Simulation summary

1. VPtSe4 in C2/m: GGA-PBEsol net spin moment 0.2 μB/atom
2. MnFe5GeGa in Amm2, +0.5% [010] uniaxial strain: GGA-PBEsol net spin moment 1.4 μB/atom